Calculated properties

Compound	Space group	Theory	Relative total energy ΔE of the half-Heusler structure [meV/atom]
LaPtSb	P6₃/mmc, No. 194	r2SCAN	35